DFT results

RPBE ΔSCF on r²SCAN+rVV10 geometries gives a Ti atom (in Cl3Ti; bonded to 3 Cl, and to 4 Si and 3 Co of the surface) of reacted TiCl4 (split into Cl3Ti (on Co and Si) and Cl (on Co and Si)) on clean Si-Co-Si trilayer-terminated CoSi2(111) (at a coverage of 0.91/nm²) (remark: not checked against measurements; other products may be lower; less sure for a transition metal in a compound) a shift in Ti 2p3/2 core ionisation energy (binding energy plus adsorbate-free surface work function) relative to titanium attached to 4 Cl in TiCl4 gas of -4.79 eV.
HSE06//r²SCAN+rVV10 predicts that the reaction O(surface) + 2 HF(g) → 2 F(surface) + H2O(g) on reorganized amorphous SiO2 surface with F after removal of 4.1 O/nm² and addition of 2 F in place of each (1.45 nm² surface cell) (remark: not checked against measurements; a rebuilt layer, which a real surface needn't reach; one patch of a glass that a learned potential made) has an average reaction energy from zero to this coverage of -0.87 eV and a mean energy of reaction for raising the coverage from 2.8 per nm² to this value of -0.75 eV.
r²SCAN+rVV10 gives the reaction SiH3CH3(g) → SiH2CH3* + H* (dissociative adsorption) at two bonded surface atoms (bare Si and bare Si) on Si(110) surface with all other surface sites capped by H (1.25 nm² surface cell) a difference in zero-point energy between the transition state and the adsorbed state of -0.02 eV, a zero-point vibrational energy (ZPVE) correction to the TS energy, relative to the separated reactants of 0.02 eV, a ZPE correction to the adsorption energy of the unreacted adsorbed state of 0.04 eV and a zero-point energy correction to the reaction energy from the separated reactants to the product of 0.06 eV.
r²SCAN ΔSCF predicts that an O atom (neighbours Ga at 1.90 Å (which has 4 O), Ga at 2.06 Å (5 O), Ga at 2.09 Å (5 O), In at 2.32 Å (6 O); 2.08 Å from the defect) at an O vacancy holding one H (charge +1; as H on metal; the missing O was bonded to 1 In and 3 Ga; nearest metals Ga at 2.1 Å, Ga at 2.1 Å, In at 2.2 Å, Ga at 2.4 Å and Ga at 3.2 Å) in amorphous oxide of In and Ga in the atomic ratio 1:2 (remark: not checked against measurements; a learned potential made the glass; without the cell's charged background, about 0.2 eV higher per unit of positive charge) has an O 1s core-level binding energy shift relative to the O average in the defect-free film of 0.83 eV.